## orthorhombic Cu₃Sn (100)/β-TeO₃ (0001) stack, coincidence cell 2
r²SCAN+rVV10 with HSE06 band edges results
remark: this method failed a lab check: a barrier's change between two metals on one substrate
Schottky barrier to the conduction band: -0.215 eV
Schottky barrier to the valence band: 3.36 eV